FeB-type TiSi in Pnma, (210) surface; r2SCAN; work function Φ: 4.43 eV
TiRh in P4/mmm, (112) surface; r2SCAN; work function Φ: 3.66 eV
Sr₂ZnGeSi₂(10-13) in #194; r2SCAN; work function Φ: 3.45 eV
Ag₂Au₃(121) in #83; PBEsol; work function Φ: 5.00 eV
CaRu₂GeN(110) in #63; r2SCAN; work function Φ: 3.02 eV
Zr₂IrAl₃(10-10) in #194; r2SCAN; work function Φ: 3.67 eV
FePt5 in Cmmm, (010) surface; r2SCAN+rVV10; work function Φ: 5.44 eV
Nb₅Te₄(110) in #87; r2SCAN; work function Φ: 3.85 eV
ferrite (Fe), (111) slab; r2SCAN; work function Φ: 3.77 eV [lab value: work function = 4.3 eV (single crystal, (111) face)]
Ti₂SnC MAX phase(10-10); r2SCAN; work function Φ: 3.94 eV
Ti2Cu3 in P4/nmm, (110) surface; PBEsol; work function Φ: 4.51 eV
antiperovskite Fe3SnC in Pm-3m, (310) surface; r2SCAN; work function Φ: 4.38 eV